Computed values

r2SCAN run on Ba2InIrO6 (No. 225) finished: sizes of spin moments (with spin-orbit coupling, Ir) = 0.70 μB, net spin moment (with spin-orbit coupling) = 1.67 μB per formula unit
r2SCAN+rVV10 run on ordered Na0.75Li0.25I (No. 65) finished: distance to the next valence band = 0.00 eV
r2SCAN+U run on LiTl4Ni4O12 (No. 1) finished: electrons per atom (filled shells, O 2p) = 5.0, band centre from the valence band top (filled shells, O 2p) = -2.83 eV
r2SCAN run on Zr6RuIn2 (No. 189) finished: volume = 22.0 Å³/atom
r2SCAN run on SrCo3Si7 (No. 167) finished: colour CIELAB (L*) = 76, colour CIELAB (a*) = 0.00, colour CIELAB (b*) = 0.00, colour CIELAB (C*) = 0.00
r2SCAN run on Rh5CuGa4 (No. 123) finished: mean Bader charge (Rh) = -0.59 e, mean Bader charge (Cu) = 0.20 e, mean Bader charge (Ga) = 0.69 e
r2SCAN+U run on BiMn3O8 (No. 212) finished: mean Bader basin volume (Bi) = 17.7 Å³, mean Bader basin volume (Mn) = 6.7 Å³, mean Bader basin volume (O) = 14.2 Å³
r2SCAN run on BaPdCu (No. 187) finished: mean Bader basin volume (Ba) = 27.0 Å³, mean Bader basin volume (Pd) = 27.5 Å³, mean Bader basin volume (Cu) = 20.7 Å³